Ta3Nb5 [P4/mmm], (110) surface plane, 6.9 Å film / DFT (r2SCAN) (remark: doubtful) / mean density of states in a window of roughly ±0.2 eV centred on EF 1.132 states/eV per atom
SnAsTe3 [R3m] / vdW-DF2 / mean density of states in a window of roughly ±0.2 eV centred on EF 0.481 states/eV per atom
RuRhPtAl3 [Amm2], (010) surface plane, 8.3 Å film / HSEsol / mean density of states in a window of roughly ±0.2 eV centred on EF 0.264 states/eV per atom
V2ZnN [R-3m] / DFT (LDA) / mean density of states in a window of roughly ±0.2 eV centred on EF 0.630 states/eV per atom / ⟨vF⟩ 3.017 10⁵ m/s
Nb4AlB [P4/mcc], (101) surface plane, 3.9 Å film / vdW-DF2 / mean density of states in a window of roughly ±0.2 eV centred on EF 0.844 states/eV per atom
Nb5Se4 [I4/m] / MVS / mean density of states in a window of roughly ±0.2 eV centred on EF 0.528 states/eV per atom
Mg2LaZn4 [I4/mmm], (100) surface plane, 6.9 Å film / HISS+SOC (remark: doubtful) / mean density of states in a window of roughly ±0.2 eV centred on EF 0.668 states/eV per atom
NbRhNi [Amm2], (100) surface, 13.5 Å film / DFT-PBEsol / mean density of states in a window of roughly ±0.2 eV centred on EF 0.729 states/eV per atom